DFT results

SiH(CH3)3* → Si(CH3)3* + H* on Ir(111) precovered with 1.9 hfac nm⁻², 1.61 nm² cell, hfac: hexafluoroacetylacetonate | harmonic transition-state theory on RPBE//rev-vdW-DF2 (remark: any barrier to entering the layer is left out; may be too fast, as any rise to the separated fragments isn't counted) | log10(s_r) at 300 °C, with s_r the reactive sticking coefficient without blocking by the layer -22.5